hybrid DFT (HSE06) run on O on C's site with added H near the interface of nitrided SiO2 on the polar faces of 4H-SiC, interface 1 of nitrided SiO₂ on Si-face 4H-SiC (0001), 6.8 Å into the 4H-SiC (remark: one site in one model; one charge is only metastable; the passivant doesn't stay bonded at the defect; this method missed its lab check) finished: +2/+1 trap level above the valence band edge of 4H-SiC = -0.89 eV